Calculated properties

Q: What does r2SCAN+rVV10 give for adsorbed Si2H6 on a dried amorphous SiO2 surface having strained, exposed Si atoms and 1.4 free OH groups per nm² (coverage 0.69 per nm², reacted: split into Si2H5 (on O) and H (on Si), 1 Si-H bond opened) (remark: this method missed its lab check; one small patch, and a learned potential made the glass; the surface is metastable, as it has a lower form; other products may be lower)?
A: The reactive adsorption energy from the gas (negative if exothermic) is -2.80 eV.